First-principles data

r2SCAN run on H at the (10-12)[1-210] symmetric tilt grain boundary of hcp Ru, one solute atom per 0.69 nm² (remark: not checked against measurements) finished: free-surface segregation energy from an interstitial site in bulk Ru (negative if bound) (solute at its most stable site on either fracture surface) = -0.91 eV